DFT results

Q: What does DFT (r2SCAN) give for W substituting for Cu at the (101)[010] symmetric tilt grain boundary in θ-CuAl2 (1.08 solute atoms per nm²) (remark: a lower structure of the clean boundary exists)?
A: The shortest W-Al distance is 2.54 Å, the shortest W-Cu distance is 2.55 Å, the Bader charge of the W solute is -3.49 e and the expansion normal to the boundary, relative to the clean one is 0.09 Å.